[DFT (r2SCAN)] Mg2RhCu3 [R-3m, #166]: total magnetic moment per atom = 0.00 Bohr magnetons per atom
[hybrid DFT (HSE06)] Ti2Si2O7 [C2/m, #12]: total magnetic moment per atom = 0.00 Bohr magnetons per atom
[optB86b-vdW] tsumoite (BiTe): total magnetic moment per atom = 0.00 Bohr magnetons per atom
[DFT (r2SCAN)] CsMgH3 [Pmmn, #59]: total magnetic moment per atom = 0.00 Bohr magnetons per atom